DFT results

## corundum-type dititanium trioxide, Fe-for-Ti substitution (FeTi), sublattice concentration 1/16
DFT (PBEsol) results
substitution energy: 3.55 eV

## tetragonal AlGa2Ta (space group No. 139)
DFT (PBEsol) results
remark: without LO-TO splitting
top zone-centre optical mode: 338 cm^-1